With r2SCAN+rVV10, we obtain for tetrakis(dimethylamido)hafnium adsorbed on a full inhibitor layer of (dimethylamino)trimethylsilane (bound by SiMe3(NMe2) → SiC5H14N* + ½ H2; 2.0 per nm²), less one molecule per cell, on Rh (111), bare (0.99 nm² surface unit cell) (remark: r2SCAN+rVV10's magnetism here may be an artefact) a d(H_ads–Rh_surf), shortest of 2.08 Å, an elevation of the precursor's Hf above the highest non-hydrogen atom of the undisturbed layer of 0.3 Å and a Bader charge of the adsorbate of 0.05 e.